| Formula | Space group | Functional | Remark | Result |
|---|---|---|---|---|
| Sc2VO5 | P21/m | r2SCAN+U | the magnetic order is undecided | maximum local magnetic moment 0.77 μB; volume magnetization μ0M 0.12 T; energy change from FM to the most stable non-FM ordering 0.0 meV per magnetic atom |
| Ni8Al2Si | Cmmm | DFT-r2SCAN | the magnetic order is undecided | maximum local magnetic moment 0.37 μB; volume magnetization μ0M 0.13 T; absolute DOS spin polarization at EF 58 %; energy change from FM to the most stable non-FM ordering 0.0 meV per magnetic atom |
| GdAg14Cd6GaSn6Te14Se14 | P1 | r2SCAN+rVV10 | the magnetic order is undecided | maximum local magnetic moment 7.00 μB; volume magnetization μ0M 0.05 T; energy change from FM to the most stable non-FM ordering 0.0 meV per magnetic atom |
| Fe4ZnAl3 | I4/mmm | revTPSS | - | maximum local magnetic moment 1.44 μB; volume magnetization μ0M 0.00 T; absolute DOS spin polarization at EF 0.00 %; energy change from FM to the most stable non-FM ordering -15 meV per magnetic atom |
| Y10Pt5Bi | P4/nbm | DFT-r2SCAN | the magnetic order is undecided | maximum local magnetic moment 0.06 μB; volume magnetization μ0M 0.03 T; absolute DOS spin polarization at EF 1 % |
| FeNiPt | Pnma | DFT-r2SCAN | - | maximum local magnetic moment 3.22 μB; volume magnetization μ0M 1.26 T; absolute DOS spin polarization at EF 60 %; energy change from FM to the most stable non-FM ordering 68 meV per magnetic atom |
| Ba12Ru3O17 | Immm | DFT-r2SCAN | - | maximum local magnetic moment 1.47 μB; volume magnetization μ0M 0.00 T; absolute DOS spin polarization at EF 96 % |
| UNi2Zn3 | Imm2 | DFT-r2SCAN | - | maximum local magnetic moment 2.18 μB; volume magnetization μ0M 0.00 T; absolute DOS spin polarization at EF 0.00 %; energy change from FM to the most stable non-FM ordering -40 meV per magnetic atom |
| Fe3Co2As4 | Cm | DFT-r2SCAN | - | maximum local magnetic moment 3.03 μB; volume magnetization μ0M 0.87 T; absolute DOS spin polarization at EF 26 %; energy change from FM to the most stable non-FM ordering 21 meV per magnetic atom |
| YAl7Cr8Sb8O48 | Cmm2 | r2SCAN+U | the magnetic order is undecided | maximum local magnetic moment 1.80 μB; volume magnetization μ0M 0.25 T; energy change from FM to the most stable non-FM ordering -1 meV per magnetic atom |
| FeNi2Zn | I4/mmm | DFT-r2SCAN | - | maximum local magnetic moment 3.11 μB; volume magnetization μ0M 1.05 T; absolute DOS spin polarization at EF 5 %; energy change from FM to the most stable non-FM ordering 70 meV per magnetic atom |
| VFe4Co3 | R-3m | DFT-r2SCAN | - | maximum local magnetic moment 3.01 μB; volume magnetization μ0M 1.83 T; absolute DOS spin polarization at EF 63 % |
| Fe15Pd44P | P4/m | DFT-r2SCAN | - | maximum local magnetic moment 3.58 μB; volume magnetization μ0M 0.89 T; absolute DOS spin polarization at EF 43 %; energy change from FM to the most stable non-FM ordering 14 meV per magnetic atom |
| Zr3NbAl2 | P-3m1 | DFT-r2SCAN | - | maximum local magnetic moment 0.35 μB; volume magnetization μ0M 0.00 T; absolute DOS spin polarization at EF 0.00 %; energy change from FM to the most stable non-FM ordering -8 meV per magnetic atom |
| Ba8Cu4(AsO4)7(PO4) | Pm | r2SCAN+U | - | maximum local magnetic moment 0.71 μB; volume magnetization μ0M 0.00 T; energy change from FM to the most stable non-FM ordering -10 meV per magnetic atom |
| Ru3Nb5O16 | Cmm2 | DFT-r2SCAN | the magnetic order is undecided | maximum local magnetic moment 0.42 μB; volume magnetization μ0M 0.04 T; absolute DOS spin polarization at EF 100 %; energy change from FM to the most stable non-FM ordering 0.0 meV per magnetic atom |
| Ni2Pd5 | P-3 | DFT-r2SCAN | - | maximum local magnetic moment 1.19 μB; volume magnetization μ0M 0.00 T; absolute DOS spin polarization at EF 0.00 %; energy change from FM to the most stable non-FM ordering -5 meV per magnetic atom |
| CuAl2Si4O12 | P-1 | r2SCAN+U+rVV10 | the magnetic order is undecided | maximum local magnetic moment 0.69 μB; volume magnetization μ0M 0.06 T; energy change from FM to the most stable non-FM ordering 0.0 meV per magnetic atom |
| Cu5MnSe4 | Imma | DFT-r2SCAN | - | maximum local magnetic moment 4.10 μB; volume magnetization μ0M 0.25 T; absolute DOS spin polarization at EF 98 %; energy change from FM to the most stable non-FM ordering 39 meV per magnetic atom |
| Rb2CoTe3O12 | P4332 | r2SCAN+U | the magnetic order is undecided | maximum local magnetic moment 1.03 μB; volume magnetization μ0M 0.05 T; energy change from FM to the most stable non-FM ordering 0.0 meV per magnetic atom |
| Cs2LiCeF6 | Fm-3m | r2SCAN+U | the magnetic order is undecided | maximum local magnetic moment 0.94 μB; volume magnetization μ0M 0.07 T; energy change from FM to the most stable non-FM ordering 0.0 meV per magnetic atom |
| TiCuSn | P6_3mc | DFT-r2SCAN | the magnetic order is undecided | maximum local magnetic moment 0.41 μB; volume magnetization μ0M 0.00 T; absolute DOS spin polarization at EF 0.00 %; energy change from FM to the most stable non-FM ordering -2 meV per magnetic atom |
| BaSc5Ru4 | P4/nmm | DFT-r2SCAN | the magnetic order is undecided | maximum local magnetic moment 0.09 μB; volume magnetization μ0M 0.01 T; absolute DOS spin polarization at EF 3 % |
| Mg6FeRh3B20 | Pm | DFT-r2SCAN | - | maximum local magnetic moment 2.64 μB; volume magnetization μ0M 0.14 T; absolute DOS spin polarization at EF 32 %; energy change from FM to the most stable non-FM ordering 14 meV per magnetic atom |
| Ca10CoCr9O38(O2) | C2 | r2SCAN+U | the magnetic order is undecided | maximum local magnetic moment 2.61 μB; volume magnetization μ0M 0.07 T; energy change from FM to the most stable non-FM ordering -0.1 meV per magnetic atom |
| La2FeIr2 | Cmce | DFT-r2SCAN | - | maximum local magnetic moment 3.00 μB; volume magnetization μ0M 0.00 T; absolute DOS spin polarization at EF 0.00 %; energy change from FM to the most stable non-FM ordering -49.6 meV per magnetic atom |
| Gd8RhTa7O30(O2) | C2 | DFT-r2SCAN | the magnetic order is undecided | maximum local magnetic moment 6.87 μB; volume magnetization μ0M 0.00 T; energy change from FM to the most stable non-FM ordering -1 meV per magnetic atom |
| LiGdGe30Te24Se8 | Cm | r2SCAN+rVV10 | the magnetic order is undecided | maximum local magnetic moment 7.00 μB; volume magnetization μ0M 0.05 T; energy change from FM to the most stable non-FM ordering 0.0 meV per magnetic atom |
| NiWN2 | P6_3/mmc | DFT-r2SCAN | - | maximum local magnetic moment 1.38 μB; volume magnetization μ0M 0.00 T; absolute DOS spin polarization at EF 0.00 %; energy change from FM to the most stable non-FM ordering -92 meV per magnetic atom |
| Sr3IrO6 | Ia-3 | r2SCAN+rVV10 | - | maximum local magnetic moment 1.18 μB; volume magnetization μ0M 0.00 T; energy change from FM to the most stable non-FM ordering -32 meV per magnetic atom |
| TiMoSb | I4/mmm | DFT-r2SCAN | the magnetic order is undecided | maximum local magnetic moment 0.32 μB; volume magnetization μ0M 0.00 T; absolute DOS spin polarization at EF 0.00 %; energy change from FM to the most stable non-FM ordering 0.0 meV per magnetic atom |
| Sr2MnGeO6 | Fm-3m | r2SCAN+rVV10 | - | maximum local magnetic moment 2.43 μB; volume magnetization μ0M 0.00 T; energy change from FM to the most stable non-FM ordering -18.6 meV per magnetic atom |